hybrid DFT (HSE06) gives Sr$_3$SeTe$_2$ (space group P$\bar{3}$m1) a volume of 35.2 Å³/atom.
hybrid DFT (HSE06) predicts that Cu2SbPS6 (space group Cm) has a volume of 24.2 Å³/atom.
PET-OMat-S (machine-learned potential) gives MnAl5 (space group P-62m) a volume of 14.4 Å³/atom.
DFT (r2SCAN) gives RbTlI$_2$ (space group R$\bar{3}$m) a volume of 47.3 Å³/atom.
r2SCAN+D3(BJ) predicts that In$_2$AlGa$_3$Se$_6$ (space group Cm) has a volume of 26.4 Å³/atom.
DFT (PBEsol) gives MnSn$_4$Te$_4$Se (space group I4) a volume of 28.9 Å³/atom.
DFT (r2SCAN) predicts that RbLiTeCl6 (space group P312) has a volume of 31.3 Å³/atom.
PET-OMAD-S (machine-learned potential) gives Y$_3$ZnAg$_2$ (space group P$\bar{3}$m1) a volume of 22.6 Å³/atom.